DFT results

rhombohedral Cs2GaSbBr6 (space group R-3) | rev-vdW-DF2 | calculated band gap 0.4 eV